r2SCAN+rVV10 shifted to the HSE06 gap run on AuSb2H4F16 (space group P-1) finished: direct absorption onset at α = 1 μm⁻¹ = 5.25 eV, computed offset of the absorption onset above the band gap = 2.06 eV, direct absorption onset at α = 10 μm⁻¹ = 6.74 eV, 589 nm absorption coefficient due to k-conserving transitions = 0.00 per μm, maximum theoretical PV efficiency for a 0.5-micrometer-thick absorber (direct absorption only) = 0.0 %
r2SCAN run on Hf2GaGe (space group P21/m) finished: second-order elastic constant C44 = 139 GPa, second-order elastic constant C55 = 76.9 GPa, second-order elastic constant C66 = 64.9 GPa, second-order elastic constant C15 = -26.1 GPa, second-order elastic constant C25 = 15.7 GPa, second-order elastic constant C35 = -7.1 GPa
r2SCAN run on Pt2Pd3Sc4 (space group C2/m) finished: K0 = 131 GPa
r2SCAN+U run on Mg2CrO5B (space group Pbam) finished: modulus of the boron nuclear quadrupole coupling e²Qq/h = 2.67 MHz, frequency of the uppermost B NQR line = 1.34 MHz
r2SCAN run on ZnPdZr2 (space group P4/mmm) finished: absorptive part of the interband relative permittivity at 0.5 eV = 93, absorptive part of the interband relative permittivity at 0.75 eV = 59, absorptive part of the interband relative permittivity at 1 eV = 40, absorptive part of the interband relative permittivity at 1.25 eV = 28, absorptive part of the interband relative permittivity at 1.5 eV = 19, absorptive part of the interband relative permittivity at 2 eV = 14
r2SCAN run on WKRb2O3F3 (space group Fmm2) finished: effective electron mass in the c direction = 4.0 m₀, conduction-band effective mass along b = 4.5 m₀, electron m* (∥ a) = 17 m₀
r2SCAN run on PtNi9V2 (space group P4/mmm) finished: atomic volume = 11.2 Å^3/atom
r2SCAN run on Hf6MnAl2 (space group P-62m) finished: principal EFG component Vzz at the Mn site = 8.10 ×10²¹ V/m², Mn-site field-gradient asymmetry parameter = 0.03, modulus of the manganese nuclear quadrupole coupling e²Qq/h = 64.6 MHz, frequency of the uppermost Mn NQR line = 19.4 MHz, principal EFG component Vzz at the Al site = 3.17 ×10²¹ V/m², Al-site field-gradient asymmetry parameter = 0.02
r2SCAN run on GaCaBaF7 (space group P2/c) finished: modulus of elasticity in shear = 28.4 GPa, Young modulus = 74.6 GPa, Poisson's coefficient ν = 0.31, theoretical density = 4.54 g/cc, bulk modulus (K) = 65.9 GPa, universal anisotropy = 0.54
r2SCAN+rVV10 run on SnRb2Te2S (space group P-1) finished: electron band mass = 0.73 m₀
r2SCAN+rVV10 run on RbBaYCl6 (space group P-31c) finished: average volume of rubidium atoms by Bader partitioning = 28.8 Å3, average volume of barium atoms by Bader partitioning = 28.4 Å3, average volume of yttrium atoms by Bader partitioning = 13.9 Å3, average volume of chlorine atoms by Bader partitioning = 37.5 Å3
r2SCAN+rVV10 run on C32H30CoN2O10 (space group P-1) finished: N 2p orbital occupancy per atom = 3.4, barycentre of the filled part of the N 2p band referenced to the valence band edge Ev = -5.08 eV, H 1s orbital occupancy per atom = 0.6, barycentre of the filled part of the H 1s band referenced to the valence band edge Ev = -6.63 eV, Co 3d orbital occupancy per atom = 7.2, barycentre of the filled part of the Co 3d band referenced to the valence band edge Ev = -1.79 eV
r2SCAN run on CoCrAs (space group P-62m) finished: absorption cross section per particle volume (C_abs/V) for a small sphere immersed in water, 400 to 700 nm = 12 μm²/μm³, absorption cross section per particle volume (C_abs/V) for a small sphere immersed in water, 700 to 1350 nm = 4.7 μm²/μm³
r2SCAN run on Mo15N16 (space group Cm) finished: DOS at the Fermi level = 0.31 per eV per atom
r2SCAN run on NbKSi2O7 (space group P4bm) finished: nearest-neighbour bond length d(Si–O) = 1.60 angstrom, nearest-neighbour bond length d(Nb–O) = 1.78 angstrom, nearest-neighbour bond length d(K–O) = 2.86 angstrom
r2SCAN run on Zr2BS MAX phase finished: Zr 4d projected DOS at the Fermi level (states/eV per Zr atom) = 0.65, B 2p projected DOS at the Fermi level (states/eV per B atom) = 0.14, S 3p projected DOS at the Fermi level (states/eV per S atom) = 0.071